DFT results

A Zn atom (bonded to 4 O at 1.91 to 2.14 Å) in amorphous InGaZnO4 (defect-free, quenched sample 1) was studied in HSE06 on r²SCAN geometries (remark: such values missed their lab check; a learned potential made the glass), where its C_Q (e²qQ/h) of ⁶⁷Zn equals 25.7 MHz.